First-principles data

BiScO4 (Cmmm) by r2SCAN+rVV10 → conduction-band density of states effective mass 0.27 mₑ, hole DOS mass 1.72 mₑ, minimum energy separation to the next conduction band for states near the CBM 4.41 eV, effective electron mass m_n* in the direction of lowest mass 0.21 mₑ, electron effective mass in the heaviest direction 0.32 mₑ, energy separation between the CBM and the opposite-spin conduction band edge 0.00 eV